According to HSE06, a V_O–NH complex near the a-SiO2/a-InGaZnO4 interface (model 2) (2.3 Å from interface 1 on the amorphous InGaZnO4 side) (remark: one site in one model; shallow levels aren't counted; the passivant doesn't stay bonded at the defect; the defect moves or rebonds away from this site; includes a wider rearrangement of the stack; a more oxidized form may be more stable) has a stable charge with the Fermi level at the VBM of amorphous InGaZnO4 of 6 e.